PET-OMAD-S (machine-learned potential) gives the point defect Cs$_{Ba}$ (14-fold site) in Bi$_3$Ba$_5$ (space group P6$_3$/mcm) (site fraction 1/20) a substitutional energy of 0.3 eV. HSE06 predicts that a SrH$_4$N$_2$(110) slab (space group I4$_1$/amd) (9.6 Å thick film) has a computed E$_g$ (direct) of 3.672 eV. r²SCAN gives the neutral point defect H$_{i}$ in ZnNi$_6$Ru (space group P4/mmm) (32-atom supercell) a max. displacement of host atoms of 0.045 angstrom. r²SCAN gives InGa3Al2P3Sb2As (space group P1) a V/N of 24 Å³/atom. r²SCAN gives Cu substituting for Ge in HfGeO4 (space group I41/a) (1 in 4) a substitutional energy of 6.3 eV. vdW-DF2 predicts that CuSrCl$_4$ (space group I4/mcm) has a largest on-site spin moment of 0.485 μ_B. MACE-MPA-0 (machine-learned potential) gives RuCo6Rh2 (space group Immm) an isotropic shear modulus μ (Hill approximation) of 107.8 GPa, a VRH Young's modulus of 275.4 GPa, a max. Γ phonon freq. (computed cell) of 216.7 cm^-1, a mixing enthalpy with respect to I4/mmm RuRh$_8$ and I4/mmm RuCo$_8$ of 40.92 meV per atom, a ν (Hill average) of 0.278 and a speed of sound (longitudinal, polycrystalline) of 5.929 km/s. EAM (force field) predicts that W$_{15}$Pd (space group Cmmm) (pair in the middle configuration) has a pairwise interaction energy ΔE$_{int}$ (positive = repulsive) of 0.014 eV.